DFT results

crystal  space group  theory  result
FeTa₂Te₆  C2/m  r2SCAN+rVV10  energy of formation -0.27 eV/atom
VCr2Cu  P4/nmm  DFT (r2SCAN)  largest atomic moment 2.53 μB; magnetisation 0.00 T; size of the spin polarisation at Fermi level 0.00 %